Simulation summary

- (111) CdF₂, reaction Cd(py)* + 2 F* → Cd vacancy + CdF2(py)(g) (py = pyridine) at a top Cd atom (originally bonded to 7 F), 1.50 nm^2 surface supercell: rev-vdW-DF2//r2SCAN+rVV10 (remark: not checked against measurements) energy required for desorption of the etch product 3.85 eV
- amorphous form of HfOF₂, reaction HfH3* + F* → Hf vacancy + HfH3F(g) at a top Hf atom (originally bonded to 6 F), 1.39 nm^2 surface supercell: RPBE//r2SCAN+rVV10 (remark: not checked against measurements; one site of one small amorphous model) energy required for desorption of the etch product 1.90 eV
- In₂O₃(111) (bixbyite, Ia-3, fluorinated surface, 3.4 F/nm²), reaction In(tfac)* + 2 F* → In vacancy + InF2(tfac)(g) (tfac = trifluoroacetylacetonate) at a top In atom (originally bonded to 3 O and 3 F), 1.78 nm^2 surface supercell: r2SCAN+rVV10 (remark: not checked against measurements; a state may be metastable) energy required for desorption of the etch product 6.07 eV
- (110) ZnF₂, reaction Zn(PMe3)2* + 2 F* → Zn vacancy + ZnF2(PMe3)2(g) at a top Zn atom (originally bonded to 5 F), 1.65 nm^2 surface supercell: HSE06-D3(BJ)//r2SCAN+rVV10 (remark: not checked against measurements; a state may be metastable) energy required for desorption of the etch product 3.56 eV